{"formula": "monoclinic FeInCr2O8", "sg": "C2/m", "xc": "r2SCAN+U", "average QTAIM atomic volume of Fe [Å³]": 7.9, "average QTAIM atomic volume of In [Å³]": 11.7, "average QTAIM atomic volume of Cr [Å³]": 7.7, "average QTAIM atomic volume of O [Å³]": 14.7}
{"formula": "MnSeO4", "sg": "Cmcm", "xc": "r2SCAN+U", "average QTAIM atomic volume of Mn [Å³]": 10.1, "average QTAIM atomic volume of Se [Å³]": 8.4, "average QTAIM atomic volume of O [Å³]": 15.2}
{"formula": "CaAuGaAl", "sg": "C2/m", "xc": "r²SCAN", "average QTAIM atomic volume of Ca [Å³]": 13.5, "average QTAIM atomic volume of Au [Å³]": 30.9, "average QTAIM atomic volume of Ga [Å³]": 19.9, "average QTAIM atomic volume of Al [Å³]": 14.6}
{"formula": "rhombohedral Ni2ScAsO6", "sg": "R3", "xc": "r2SCAN+U", "average QTAIM atomic volume of Ni [Å³]": 8.9, "average QTAIM atomic volume of Sc [Å³]": 8.3, "average QTAIM atomic volume of As [Å³]": 6.0, "average QTAIM atomic volume of O [Å³]": 11.5}
{"formula": "triclinic Rh3Pt8Cu2", "sg": "P-1", "xc": "r²SCAN", "average QTAIM atomic volume of Rh [Å³]": 13.7, "average QTAIM atomic volume of Pt [Å³]": 15.7, "average QTAIM atomic volume of Cu [Å³]": 10.2}
{"formula": "trigonal YMg2MnH8", "sg": "P-3m1", "xc": "r²SCAN", "average QTAIM atomic volume of Y [Å³]": 14.8, "average QTAIM atomic volume of Mg [Å³]": 5.3, "average QTAIM atomic volume of Mn [Å³]": 11.5, "average QTAIM atomic volume of H [Å³]": 8.1}
{"formula": "orthorhombic Cs2TlTaO4", "sg": "Imm2", "xc": "r²SCAN", "average QTAIM atomic volume of Cs [Å³]": 36.7, "average QTAIM atomic volume of Tl [Å³]": 34.9, "average QTAIM atomic volume of Ta [Å³]": 12.3, "average QTAIM atomic volume of O [Å³]": 18.9}
{"formula": "trigonal HfNb3Sn2C2", "sg": "P3m1", "xc": "r²SCAN", "average QTAIM atomic volume of Hf [Å³]": 13.5, "average QTAIM atomic volume of Nb [Å³]": 14.0, "average QTAIM atomic volume of Sn [Å³]": 24.8, "average QTAIM atomic volume of C [Å³]": 12.2}
{"formula": "monoclinic ZnMnN", "sg": "Cm", "xc": "r²SCAN", "average QTAIM atomic volume of Zn [Å³]": 14.7, "average QTAIM atomic volume of Mn [Å³]": 9.7, "average QTAIM atomic volume of N [Å³]": 11.1}
{"formula": "Ta3VMo8", "sg": "Immm", "xc": "r²SCAN", "average QTAIM atomic volume of Ta [Å³]": 15.3, "average QTAIM atomic volume of V [Å³]": 11.2, "average QTAIM atomic volume of Mo [Å³]": 16.8}
{"formula": "YPdCu", "sg": "P-6m2", "xc": "r²SCAN", "average QTAIM atomic volume of Y [Å³]": 15.5, "average QTAIM atomic volume of Pd [Å³]": 24.1, "average QTAIM atomic volume of Cu [Å³]": 18.0}
{"formula": "K3CaMn2Cl9", "sg": "P-3m1", "xc": "r2SCAN+U+rVV10", "average QTAIM atomic volume of K [Å³]": 23.9, "average QTAIM atomic volume of Ca [Å³]": 12.2, "average QTAIM atomic volume of Mn [Å³]": 10.8, "average QTAIM atomic volume of Cl [Å³]": 32.5}
{"formula": "cubic Ca6NpO8", "sg": "Fm-3m", "xc": "r2SCAN+U", "average QTAIM atomic volume of Ca [Å³]": 12.1, "average QTAIM atomic volume of Np [Å³]": 15.7, "average QTAIM atomic volume of O [Å³]": 17.2}
{"formula": "C15H14O2", "sg": "P-1", "xc": "r2SCAN+rVV10", "average QTAIM atomic volume of C [Å³]": 10.1, "average QTAIM atomic volume of H [Å³]": 6.5, "average QTAIM atomic volume of O [Å³]": 16.4}
{"formula": "rhombohedral KLiB2Br8", "sg": "R-3", "xc": "r2SCAN+rVV10", "average QTAIM atomic volume of K [Å³]": 22.7, "average QTAIM atomic volume of Li [Å³]": 4.1, "average QTAIM atomic volume of B [Å³]": 4.5, "average QTAIM atomic volume of Br [Å³]": 34.5}
{"formula": "tetragonal Ti8CO4", "sg": "P-4m2", "xc": "r²SCAN", "average QTAIM atomic volume of Ti [Å³]": 12.1, "average QTAIM atomic volume of C [Å³]": 13.2, "average QTAIM atomic volume of O [Å³]": 10.0}
{"formula": "orthorhombic Nb3B4", "sg": "Immm", "xc": "r²SCAN", "average QTAIM atomic volume of Nb [Å³]": 12.4, "average QTAIM atomic volume of B [Å³]": 9.0}
{"formula": "tetragonal TiGeO4", "sg": "I-4m2", "xc": "r²SCAN", "average QTAIM atomic volume of Ti [Å³]": 7.0, "average QTAIM atomic volume of Ge [Å³]": 6.2, "average QTAIM atomic volume of O [Å³]": 13.2}
{"formula": "tetragonal La2CuAg3Sn4", "sg": "P-4m2", "xc": "r²SCAN", "average QTAIM atomic volume of La [Å³]": 24.9, "average QTAIM atomic volume of Cu [Å³]": 17.5, "average QTAIM atomic volume of Ag [Å³]": 22.7, "average QTAIM atomic volume of Sn [Å³]": 26.1}
{"formula": "Y7SiS5", "sg": "Cmcm", "xc": "r²SCAN", "average QTAIM atomic volume of Y [Å³]": 17.0, "average QTAIM atomic volume of Si [Å³]": 37.0, "average QTAIM atomic volume of S [Å³]": 27.0}
{"formula": "rhombohedral Mg3TaRh4", "sg": "R-3m", "xc": "r²SCAN", "average QTAIM atomic volume of Mg [Å³]": 5.1, "average QTAIM atomic volume of Ta [Å³]": 13.4, "average QTAIM atomic volume of Rh [Å³]": 22.8}
{"formula": "V2MoCr", "sg": "P4/mmm", "xc": "r²SCAN", "average QTAIM atomic volume of V [Å³]": 11.2, "average QTAIM atomic volume of Mo [Å³]": 17.8, "average QTAIM atomic volume of Cr [Å³]": 14.2}
{"formula": "tetragonal SrNi2Ga2", "sg": "P4/nmm", "xc": "r²SCAN", "average QTAIM atomic volume of Sr [Å³]": 17.5, "average QTAIM atomic volume of Ni [Å³]": 17.3, "average QTAIM atomic volume of Ga [Å³]": 18.0}
{"formula": "monoclinic C10H8Br2CdI2N2", "sg": "P21/c", "xc": "r2SCAN+rVV10", "average QTAIM atomic volume of N [Å³]": 14.4, "average QTAIM atomic volume of H [Å³]": 6.4, "average QTAIM atomic volume of Cd [Å³]": 17.4, "average QTAIM atomic volume of C [Å³]": 11.0, "average QTAIM atomic volume of I [Å³]": 45.5, "average QTAIM atomic volume of Br [Å³]": 38.7}